Calculated properties

Ga7Eu2Li (P-4m2, tetragonal) by PBE+U → lattice constant a 4.387 Å, lattice constant c 11.01 Å
RbLaO2 (R-3m) by DFT-PBEsol → computed smallest direct gap 3.350 eV
CH8N4O4S (P-1, triclinic), at 1 GPa by HSE06+D3(BJ) → computed band gap 7.02 eV
C16H24Cl2N2O4 (P-1), +2% biaxial strain in the (001) plane by PBEsol+D3(BJ) → computed band gap 1.58 eV
IrCuMo4WTa (Pmm2, orthorhombic) by DFT (r2SCAN) → volume 15.3 Å³/atom
W2Se3Te (P3m1, trigonal) by r2SCAN+rVV10 → density 9.244 g/cm³, mean distance to the nearest neighbour 2.570 Å, lattice constant a 3.362 Å, lattice constant c 13.44 Å, mean distance from the W site to its 6 nearest neighbours 2.584 Å
ZrZnO3 (R3c, rhombohedral), on the lattice of ZnTiO3 by PET-OMat-S (machine-learned potential) → elastic constant C44 73.72 GPa, Poisson's ratio (Hill average) 0.383, longitudinal speed of sound in a polycrystal 7.355 km/s, transverse speed of sound in a polycrystal 3.205 km/s, elastic Debye temperature 489.8 K
In5AgCu3 (I-4m2, tetragonal) by SCAN+rVV10 → density of states within about 0.2 eV of the Fermi level 0.296 states/eV per atom
Pb3MgS3Se (R3m, rhombohedral) by PET-MAD-S 1.6 (machine-learned potential) (remark: without LO-TO splitting) → highest zone-center phonon frequency 287 cm-1
RbLi2CrO4 (I-42m), spins alternating (001) planes by LDA+U (remark: doubtful: it includes the strain energy of another functional's geometry) → energy relative to the ferromagnetic start -0.64 meV per Cr atom
AgCaTeF (P4/nmm, tetragonal), -1% uniaxial strain along [001] by DFT-PBEsol (remark: doubtful) → hole mass (harmonic mean over directions) 0.420 m_e
TaTi2SiGe5 (C2, monoclinic) by optB88-vdW → density of states within about 0.2 eV of the Fermi level 0.333 states/eV per atom
CTe2 (Cmce, orthorhombic), at 4 GPa by r2SCAN+rVV10 → density of states within about 0.2 eV of the Fermi level 0.140 states/eV per atom
HfIn2MgO6 (R-3, rhombohedral) by r2SCAN0 → computed band gap 5.45 eV
Ni5PdPtCo (P4/mmm, tetragonal), +1% uniaxial strain along [110], other dimensions held by DFT-PBEsol → density of states within about 0.2 eV of the Fermi level 1.423 states/eV per atom, spin polarisation near the Fermi level -69.87 %, largest spin moment on one atom 1.871 μB, energy relative to the unstrained cell 1.240 meV/atom, uniaxial stress, positive in tension 3.599 GPa
B2NSb, ultrathin sheet, +1.5% biaxial strain in its plane by LAK → energy relative to the unstrained cell 4.755 meV/atom, mean in-plane stress, positive in tension 1.563 N/m
Ni3AgIn4 (P4/mmm), P4/mmm order with 50% unlike pairs by PET-OMAD-S (machine-learned potential) → energy relative to the Im-3m order -19.08 meV/atom
BiMg2KRbSb (Pmm2, orthorhombic) by hybrid DFT (HSE06) (remark: doubtful: it includes the strain energy of another functional's geometry) → energy relative to the Imm2 order 0.878 meV/atom
ZnRu (Pm-3m, cubic) by DFT-PBEsol (remark: doubtful) → net magnetic moment 0.38 μB/atom
Ir3FeHf2 (Cmmm, orthorhombic), +1.5% uniaxial strain along [001] by hybrid DFT (HSE06) → computed band gap 0.00 eV
GaSc2YN4 (P1, triclinic), P1 order with 54% unlike pairs by MACE-MPA-0 (machine-learned potential) → shear modulus (Hill average) 87.69 GPa, Young's modulus (Hill average) 221.6 GPa, highest zone-centre vibration of the computed cell 626.4 cm⁻¹, energy relative to the Cm order with 54% unlike pairs 16.78 meV/atom, Poisson's ratio (Hill average) 0.263, longitudinal speed of sound in a polycrystal 7.179 km/s
Al6N3P2As (Pmm2), at 16 GPa by DFT (r2SCAN) → computed band gap 0.00 eV
C8H6I4 (P-1, triclinic), at 1.5 GPa by DD-r2SCANH → computed smallest direct gap 4.002 eV
PdCo4Fe (P3m1, trigonal) by PET-OMat-S (machine-learned potential) → volume 11.7 Å³/atom